one added water molecule (whole or as two hydroxyls) in amorphous In-Ga-Zn oxide (In:Ga:Zn = 2:1:2), at a site beside a void where it rests at charge 0 as two hydroxyls, with O bonded to Ga at 2.10 Å, Zn at 2.19 Å, In at 2.28 Å, and O bonded to Ga at 1.92 Å, Zn at 2.20 Å, In at 2.22 Å | HSE (remark: a learned potential made the glass; not checked against measurements, and a related check on crystals missed; one site in one model) | relative energy of the two-OH form (intact molecule taken as zero) 0.05 eV
one added water molecule (whole or as two hydroxyls) in amorphous In-Zn oxide (In:Zn = 1:2), at a site beside a void where it rests at charge 0 as two hydroxyls, with O bonded to Zn at 2.07 Å, Zn at 2.09 Å, In at 2.19 Å, and O bonded to Zn at 2.17 Å, In at 2.20 Å, Zn at 2.21 Å | DD-PBE0 (remark: a learned potential made the glass; not checked against measurements, and a related check on crystals missed; one site in one model) | relative energy of the two-OH form (intact molecule taken as zero) -0.64 eV
one added water molecule (whole or as two hydroxyls) in amorphous Ga-Zn oxide (Ga:Zn = 2:1), at a site beside a void where it rests at charge 0 as two hydroxyls, with O bonded to Zn at 1.98 Å, Zn at 2.31 Å, and O bonded to Ga at 1.91 Å, Zn at 1.98 Å | HISS (remark: a learned potential made the glass; not checked against measurements, and a related check on crystals missed; one site in one model; includes a lasting rearrangement of the glass) | relative energy of the two-OH form (intact molecule taken as zero) 0.00 eV
one added water molecule (whole or as two hydroxyls) in amorphous In-Ga oxide (In:Ga = 1:1), at a site beside a void where it rests at charge 0 as two hydroxyls, with O bonded to In at 2.12 Å, In at 2.17 Å, and O bonded to Ga at 1.99 Å, Ga at 2.09 Å, In at 2.27 Å | DD-PBE0 (remark: a learned potential made the glass; not checked against measurements, and a related check on crystals missed; one site in one model; includes a lasting rearrangement of the glass) | relative energy of the two-OH form (intact molecule taken as zero) -0.06 eV
one added water molecule (whole or as two hydroxyls) in amorphous Ga-Zn oxide (Ga:Zn = 5:1), at a site beside a void where it rests at charge 0 as two hydroxyls, with O bonded to Ga at 1.90 Å, Ga at 1.93 Å, Zn at 2.18 Å, and O bonded to Ga at 1.89 Å | r²SCAN (remark: a learned potential made the glass; not checked against measurements, and a related check on crystals missed; one site in one model; includes a lasting rearrangement of the glass) | relative energy of the two-OH form (intact molecule taken as zero) 0.00 eV
water impurity in amorphous InGaZnO4 (one extra H2O, in molecular form or as two OH groups), at a site beside a void where it rests at charge 0 as two hydroxyls, with O bonded to In at 2.15 Å, In at 2.25 Å, Ga at 2.27 Å, and O bonded to Zn at 2.05 Å, Zn at 2.12 Å, In at 2.38 Å | r²SCAN (remark: a learned potential made the glass; not checked against measurements, and a related check on crystals missed; one site in one model) | relative energy of the two-OH form (intact molecule taken as zero) -0.18 eV
one added water molecule (whole or as two hydroxyls) in amorphous In-Ga-Zn oxide (In:Ga:Zn = 1:3:6), mean over sites beside voids | r²SCAN (remark: a learned potential made the glass; not checked against measurements, and a related check on crystals missed) | relative energy of the two-OH form (intact molecule taken as zero) -0.44 eV
one added water molecule (whole or as two hydroxyls) in amorphous In-Ga oxide (In:Ga = 1:2), at a site beside a void where it rests at charge 0 as two hydroxyls, with O bonded to Ga at 1.97 Å, In at 2.20 Å, In at 2.64 Å, and O bonded to Ga at 1.90 Å, Ga at 1.97 Å | r²SCAN (remark: a learned potential made the glass; not checked against measurements, and a related check on crystals missed; one site in one model) | relative energy of the two-OH form (intact molecule taken as zero) -1.33 eV